DFT-PBE run on PdCoFe (space group I4mm), (100) face, 7.2 Å thin film finished: ⟨dNN⟩ = 2.422 Å, film thickness (nucleus to nucleus) = 5.750 Å, shortest interatomic distance = 2.270 Å
DFT-PBE run on HgMgSeTe (space group R3m), (11-20) surface, 9.0 Å film finished: ⟨dNN⟩ = 2.656 Å, film thickness (nucleus to nucleus) = 7.719 Å, shortest interatomic distance = 2.550 Å
DFT-PBEsol run on Pb3CdTe4 (space group C2/m), (100) surface, 7.3 Å film finished: ⟨dNN⟩ = 3.007 Å, film thickness (nucleus to nucleus) = 6.342 Å, shortest interatomic distance = 2.942 Å
DFT-PBEsol run on VGaGe₂ (space group P3m1), (112̄0) face, 4.1 Å thin film finished: ⟨dNN⟩ = 2.476 Å, film thickness (nucleus to nucleus) = 2.852 Å, shortest interatomic distance = 2.298 Å
DFT-PBEsol run on InScN₂ (space group C2/m), (100) face, 9.7 Å thin film finished: ⟨dNN⟩ = 2.179 Å, film thickness (nucleus to nucleus) = 8.060 Å, shortest interatomic distance = 2.073 Å
DFT-PBEsol run on NaKSe (space group F4̄3m), (110) face, 5.2 Å thin film finished: ⟨dNN⟩ = 2.950 Å, film thickness (nucleus to nucleus) = 3.347 Å, shortest interatomic distance = 2.825 Å
DFT-PBEsol run on zincblende AlP (space group F4̄3m), (110) face, 3.9 Å thin film finished: ⟨dNN⟩ = 2.292 Å, film thickness (nucleus to nucleus) = 2.306 Å, shortest interatomic distance = 2.292 Å
DFT-PBEsol run on TiSiC₂ (space group R3m), (112̄0) face, 9.5 Å thin film finished: ⟨dNN⟩ = 1.891 Å, film thickness (nucleus to nucleus) = 8.198 Å, shortest interatomic distance = 1.807 Å
DFT-PBEsol run on SrAs₂O₆ (space group P3̄1m), (112̄0) face, 7.4 Å thin film finished: ⟨dNN⟩ = 1.867 Å, film thickness (nucleus to nucleus) = 6.946 Å, shortest interatomic distance = 1.680 Å
DFT-PBE run on Hf₄C₃N (space group R3̄m), (112̄0) face, 4.9 Å thin film finished: ⟨dNN⟩ = 2.246 Å, film thickness (nucleus to nucleus) = 3.255 Å, shortest interatomic distance = 2.221 Å
DFT-r2SCAN run on HgCd₂S₂Te (space group P3m1), (112̄0) face, 8.6 Å thin film finished: ⟨dNN⟩ = 2.554 Å, film thickness (nucleus to nucleus) = 7.711 Å, shortest interatomic distance = 2.481 Å
DFT-PBEsol run on rutile-type PdF₂ (space group P4₂/mnm), (100) face, 9.6 Å thin film finished: ⟨dNN⟩ = 2.084 Å, film thickness (nucleus to nucleus) = 9.152 Å, shortest interatomic distance = 2.071 Å
DFT-PBEsol run on MoP₂ (space group C2/m), (100) face, 11.1 Å thin film finished: ⟨dNN⟩ = 2.394 Å, film thickness (nucleus to nucleus) = 9.294 Å, shortest interatomic distance = 2.237 Å
DFT-r2SCAN run on LaAsTe (space group Pnma), (010) surface, 4.1 Å film finished: ⟨dNN⟩ = 2.776 Å, film thickness (nucleus to nucleus) = 3.368 Å, shortest interatomic distance = 2.298 Å
DFT-PBEsol run on MnAlGe, (100) film, about 8 Å thick, with Hf for the outermost Mn finished: ⟨dNN⟩ = 2.471 Å, distance between the outermost atomic planes = 6.596 Å, distance from a substituent to the closest unsubstituted atom of the slab = 2.559 Å
r²SCAN+D3(BJ) run on ZrNBr (space group Pmmn), sheet, 2 layers finished: ⟨dNN⟩ = 2.347 Å, distance between the outermost atomic planes = 14.67 Å, average interlayer distance d = 8.716 Å
DFT-PBE run on CoIrRu (space group Imm2), (100) face, 5.4 Å thin film finished: ⟨dNN⟩ = 2.506 Å, film thickness (nucleus to nucleus) = 3.729 Å, shortest interatomic distance = 2.490 Å
DFT-PBEsol run on Ga4AlP5 (space group R3m), (11-20) surface, 7.7 Å film finished: ⟨dNN⟩ = 2.332 Å, film thickness (nucleus to nucleus) = 6.247 Å, shortest interatomic distance = 2.318 Å
DFT-PBE run on tetragonal BaFe2As2 (space group I4/mmm), (101) surface, 11.3 Å film (remark: doubtful) finished: ⟨dNN⟩ = 2.502 Å, film thickness (nucleus to nucleus) = 10.22 Å, shortest interatomic distance = 2.258 Å
PBE+D3(BJ) run on Pt3S2Se4 (space group C2/m), sheet, 1 layer finished: ⟨dNN⟩ = 2.457 Å, distance between the outermost atomic planes = 2.683 Å, lattice constant a = 3.645 Å, cell length b = 18.96 Å
DFT-PBEsol run on sellaite (MgF₂), (110) face, 16.4 Å thin film finished: ⟨dNN⟩ = 1.965 Å, film thickness (nucleus to nucleus) = 15.74 Å, shortest interatomic distance = 1.903 Å
DFT-PBEsol run on NbTiC₂ (space group P4/mmm), (110) face, 4.4 Å thin film finished: ⟨dNN⟩ = 2.127 Å, film thickness (nucleus to nucleus) = 2.246 Å, shortest interatomic distance = 2.126 Å
DFT-PBEsol run on In₅P₂As₃ (space group R3m), (112̄0) face, 8.5 Å thin film finished: ⟨dNN⟩ = 2.571 Å, film thickness (nucleus to nucleus) = 7.094 Å, shortest interatomic distance = 2.513 Å
DFT-PBE run on wurtzite CdS (space group P6₃mc), (101̄0) face, 7.3 Å thin film finished: ⟨dNN⟩ = 2.479 Å, film thickness (nucleus to nucleus) = 5.306 Å, shortest interatomic distance = 2.438 Å